DFT results

At the optB88-vdW//rev-vdW-DF2 level, the reaction NH* + O* → OH* + N* on Si-terminated CoSi2(111) precovered with 5.4 SiCl per nm² (slab area 1.12 × 10⁻¹⁴ cm² per cell) (remark: the same calculation in rev-vdW-DF2 missed its lab check on clean surfaces' barriers; the surface itself rearranges; the products may have a lower form, or attract; only an estimate, as no saddle converged; the top lies below the separated reactants or products) shows a reverse barrier height, E_b,rev, from products at infinite separation on the surface of -0.18 eV.
At the optB88-vdW//rev-vdW-DF2 level, the reaction SiH2I2* → SiH2I* + I* on Si-terminated tetragonal WSi2(112) precovered with 4.8 CH3 per nm² (1.24 nm² cell) (remark: the same calculation in rev-vdW-DF2 missed its lab check on clean surfaces' barriers; the surface itself rearranges; the barrier may be too high, as the path starts above the reactants' lowest state; the layer rearranges into a higher form than its reference, and a lower one may exist) shows a reverse barrier height, E_b,rev, from products at infinite separation on the surface of 1.27 eV.
According to RPBE//rev-vdW-DF2, the surface reaction H2O_ads → OH_ads + H_ads on Ir(211) with 9.1 × 10¹⁴ cm⁻² of preadsorbed O (slab area 1.09 × 10⁻¹⁴ cm² per cell) (remark: the layer rearranges into a lower form than its reference; the layer rearranges into a higher form than its reference, and a lower one may exist; the layer has a lower arrangement that the search missed; the search may have missed a lower arrangement of the layer) has a reverse barrier height, E_b,rev, from products at infinite separation on the surface of 0.67 eV.
According to optB88-vdW//rev-vdW-DF2, C2H2* → 2 CH* on Si-terminated Mo3Si(110) with 17.7 nm⁻² of preadsorbed Si (slab area 1.35 × 10⁻¹⁴ cm² per cell) (remark: the same calculation in rev-vdW-DF2 missed its lab check on clean surfaces' barriers; the surface itself rearranges; an adsorbed state may be short-lived; the search may have missed a lower arrangement of the layer; the barrier may be too low, as DFT didn't follow the whole path) has a reverse barrier height, E_b,rev, from products at infinite separation on the surface of 1.58 eV.
According to RPBE//rev-vdW-DF2, the reaction Si3H8* → SiH3SiH2* + SiH3* on Si-terminated MnP-type RhSi(011) (axes b < a < c) precovered with 4.4 PF3 per nm² (slab area 1.58 × 10⁻¹⁴ cm² per cell) (remark: an adsorbed state may be short-lived; only an estimate, as no saddle converged) has a reverse barrier height, E_b,rev, from products at infinite separation on the surface of 0.51 eV.
At the RPBE//rev-vdW-DF2 level, CH3CH2I* → CH2CH2I* + H* on Rh(111) precovered with 1.3 hfac nm⁻² (1.57 nm² cell, hfac: hexafluoroacetylacetonate) (remark: an adsorbed state may be short-lived; further bonds break past the saddle) shows a reverse barrier height, E_b,rev, from products at infinite separation on the surface of 0.63 eV.
According to optB88-vdW//rev-vdW-DF2, SiH3Cl* ⟶ SiH2Cl* + H* on a 15.8 nm⁻² Si-precovered, Si-terminated PtSi(011) surface (b < a < c) (slab area 1.58 × 10⁻¹⁴ cm² per cell) (remark: the same calculation in rev-vdW-DF2 missed its lab check on clean surfaces' barriers; the surface itself rearranges; the layer rearranges into a lower form than its reference; an adsorbed state may be short-lived; the search may have missed a lower arrangement of the layer) has a reverse barrier height, E_b,rev, from products at infinite separation on the surface of 2.04 eV.
At the rev-vdW-DF2 level, the reaction SiHCl3* → SiHCl2* + Cl* on Co/Si-terminated CoSi(100) precovered with 3.4 CO per nm² (1.17 nm² cell) (remark: this method missed its lab check on clean surfaces' barriers; only an estimate, as no saddle converged) shows a reverse barrier height, E_b,rev, from products at infinite separation on the surface of 0.72 eV and a transition-state level on the energy profile, with the gas-phase reactant as zero of -1.18 eV.
At the optB88-vdW//rev-vdW-DF2 level, the conversion of adsorbed HCOOH to adsorbed CHOH plus adsorbed oxygen on Ru(10-15) covered beforehand by 1.2 DMBD per nm² (1.69 nm² cell, dmbd: 2,3-dimethylbutadiene) (remark: the same calculation in rev-vdW-DF2 missed its lab check on clean surfaces' barriers) shows a reverse barrier height, E_b,rev, from products at infinite separation on the surface of 1.48 eV.
According to RPBE//rev-vdW-DF2, the dissociation Si2H6* → SiH3SiH2* + H* on the mixed Ni/Si-terminated NiSi(111) surface precovered with 1.9 dmap per nm² (1.54 nm² cell, dmap: 1-dimethylamino-2-propoxide) (remark: the layer rearranges into a lower form than its reference; the layer has a lower arrangement that the search missed; the surface itself rearranges) has a reverse barrier height, E_b,rev, from products at infinite separation on the surface of 1.32 eV.
According to RPBE//rev-vdW-DF2, the reaction RuCl* → Ru* + Cl* on Ru/Si-terminated CsCl-type RuSi(110) precovered with 14.4 Si per nm² (slab area 0.97 × 10⁻¹⁴ cm² per cell) (remark: the surface itself rearranges) has a reverse barrier height, E_b,rev, from products at infinite separation on the surface of 0.41 eV and a coverage-induced shift of the transition-state energy from its clean-surface value, both relative to the gas phase of -2.39 eV.
At the RPBE//rev-vdW-DF2 level, the Ti(CH3)Cl* → Ti(CH3)* + Cl* step on Al-terminated Al3Ti(110) at an Al(CH3) precoverage of 5.7 nm⁻² (slab area 1.4 × 10⁻¹⁴ cm² per cell) (remark: an adsorbed state may be short-lived; the layer has a lower arrangement that the search missed; the barrier may be too high, as the path starts above the reactants' lowest state; the layer rearranges into a higher form than its reference, and a lower one may exist; the search may have missed a lower arrangement of the layer) shows a reverse barrier height, E_b,rev, from products at infinite separation on the surface of 0.96 eV.
At the rev-vdW-DF2 level, bond cleavage in N2O* to yield N2* and O* on Mo(110) with an acetylacetonate adlayer of 2.3 ligands nm⁻² (1.75 nm² cell, acac: acetylacetonate) (remark: this method missed its lab check on clean surfaces' barriers; the layer rearranges into a higher form than its reference, and a lower one may exist; the layer has a lower arrangement that the search missed) shows a reverse barrier height, E_b,rev, from products at infinite separation on the surface of 2.96 eV.
According to RPBE//rev-vdW-DF2, the elementary step SiH3CH3* → SiH2CH3* + H* on the Si termination of C54-TiSi2(111) at 8.8 nm⁻² Si precoverage (slab area 1.36 × 10⁻¹⁴ cm² per cell) has a reverse barrier height, E_b,rev, from products at infinite separation on the surface of 1.51 eV and a transition-state level on the energy profile, with the gas-phase reactant as zero of 1.15 eV.
According to optB88-vdW//rev-vdW-DF2, SiH3CH3_ad → CH3_ad + SiH3_ad on Nb-precovered NbSi2(10-12) (Si-term., 16.9 Nb_ad/nm²) (slab area 1.53 × 10⁻¹⁴ cm² per cell) (remark: the same calculation in rev-vdW-DF2 missed its lab check on clean surfaces' barriers; the surface itself rearranges; the layer rearranges into a lower form than its reference; an adsorbed state may be short-lived; the layer is metastable; only an estimate, as no saddle converged) has a reverse barrier height, E_b,rev, from products at infinite separation on the surface of 0.90 eV.